First-principles data

formula, space group, method, magnetic moment [μ_B/atom]
intermetallic Ta2Ir, I4/mcm, DFT-PBE, 0.00